Computed values

1. Ni4PdCo (Cmmm), (001) in-plane biaxial strain of +2.25%: HISS (remark: doubtful: the cell isn't fully relaxed) V/N 13 Å³/atom
2. Cs2MgI4 (I4/mmm): vdW-DF-C09 average electron effective mass 0.44 m_0